Computed values

* wurtzite GaN (space group P63mc), Sc on Ga's site next to interstitial H, charge +1, Cs symmetry, local vibrational mode: the highest of 5, mainly a stretch of N-H: DFT-r2SCAN anharmonic fundamental wavenumber without mode coupling 3177 cm-1, anharmonic first-overtone frequency 6185 cm-1, anharmonic fundamental ν<sub>01</sub> after H → D isotopic substitution 2353 cm-1, ν(H)/ν(D) (anharmonic) 1.350, (ν<sub>anh</sub> − ν<sub>harm</sub>)/ν<sub>harm</sub> -4.9 %